Computed values

At the harmonic transition-state theory on rev-vdW-DF2 level, the reaction SiHCl3* → SiCl3* + H* on Si-terminated C54-TiSi2(111) precovered with 13.2 F per nm² (1.36 nm² cell) (remark: this method missed its lab check on clean surfaces' barriers; the barrier may be too high, as the path starts above the reactants' lowest state; the surface itself rearranges; counts from the reactant's rearranged layer; the top may be too high, as its layer is in a higher form than the reactant's; the search may have missed a lower arrangement of the layer; may include a further rebuilding of the surface; the layer is metastable; may be too fast, as any rise to the separated fragments isn't counted) shows a base-10 logarithm of the reaction probability per incident gas molecule at 300 °C, if not blocked by the layer of -19.2.